{"compound": "HfGeTe3", "space_group": "No. 62", "system": "(102) slab", "method": "r2SCAN+rVV10", "surface energy [J/m²]": 0.21}
{"compound": "lanthanum aluminum selenide (La3AlSe6)", "space_group": "No. 36", "system": "(131) slab", "method": "r2SCAN", "surface energy [J/m²]": 0.55}
{"compound": "titanium oxide (Ti10O13)", "space_group": "No. 12", "system": "(205) slab", "method": "PBEsol", "surface energy [J/m²]": 1.01}
{"compound": "Ni2In3 intermetallic", "space_group": "No. 164", "system": "(02-21) slab, no spin", "method": "r2SCAN", "surface energy [J/m²]": 1.21}
{"compound": "Ti2CuGa intermetallic", "space_group": "No. 123", "system": "(211) slab", "method": "r2SCAN", "surface energy [J/m²]": 1.99}
{"compound": "barium disilicide (BaSi2)", "space_group": "No. 191", "system": "(21-31) slab", "method": "r2SCAN", "surface energy [J/m²]": 0.40}
{"compound": "Sc2Ga intermetallic", "space_group": "No. 194", "system": "(11-20) slab", "method": "r2SCAN", "surface energy [J/m²]": 1.31}
{"compound": "Nb4Sn3", "space_group": "I4/mmm", "system": "(001) surface", "method": "r2SCAN", "surface energy [J/m²]": 0.60}
{"compound": "Ti2Ni intermetallic", "space_group": "No. 227", "system": "(100) slab", "method": "r2SCAN", "surface energy [J/m²]": 2.14}
{"compound": "TiCuGa2", "space_group": "P4/mmm", "system": "(211) surface", "method": "r2SCAN", "surface energy [J/m²]": 1.77}
{"compound": "molybdenum gallium germanide (Mo6GaGe)", "space_group": "No. 200", "system": "(321) slab", "method": "r2SCAN", "surface energy [J/m²]": 2.85}
{"compound": "lithium copper indium telluride (LiCuIn2Te4)", "space_group": "No. 82", "system": "(101) slab", "method": "r2SCAN+rVV10", "surface energy [J/m²]": 0.48}
{"compound": "Mg2Sn2Sb3P", "space_group": "C2", "system": "(111) surface", "method": "r2SCAN+rVV10", "surface energy [J/m²]": 0.61}
{"compound": "211 MAX phase AlHf2C", "system": "(10-11) slab", "method": "r2SCAN", "surface energy [J/m²]": 2.17}
{"compound": "Ga4CdAs4S", "space_group": "No. 160", "system": "(11-23) slab", "method": "r2SCAN+rVV10", "remark": "may be polar", "surface energy [J/m²]": 0.95}
{"compound": "Sc3AgN", "space_group": "I4/mcm", "system": "(103) surface", "method": "r2SCAN", "surface energy [J/m²]": 1.65}
{"compound": "FePd8 intermetallic", "space_group": "No. 139", "system": "(411) slab", "method": "r2SCAN", "surface energy [J/m²]": 1.73}
{"compound": "ScTe5", "space_group": "Cmcm", "system": "(010) surface", "method": "r2SCAN+rVV10", "surface energy [J/m²]": 0.14}
{"compound": "iron germanide (Fe5Ge)", "space_group": "No. 12", "system": "(310) slab", "method": "r2SCAN", "surface energy [J/m²]": 2.11}
{"compound": "bismuth nickel oxide (Bi2NiO6)", "space_group": "No. 136", "system": "(110) slab", "method": "r2SCAN", "surface energy [J/m²]": 0.81}
{"compound": "Ba4Nb2O9", "space_group": "P321", "system": "(10-11) surface", "method": "r2SCAN", "surface energy [J/m²]": 0.72}
{"compound": "Pt5ZnAl2", "space_group": "Cmmm", "system": "(111) surface", "method": "RPBE", "surface energy [J/m²]": 1.51}
{"compound": "half-Heusler SnNiTh", "system": "(100) slab, no spin", "method": "r2SCAN+rVV10", "surface energy [J/m²]": 1.51}
{"compound": "Pd2Se3", "space_group": "Pmmn", "system": "(001) surface", "method": "r2SCAN+rVV10", "surface energy [J/m²]": 0.15}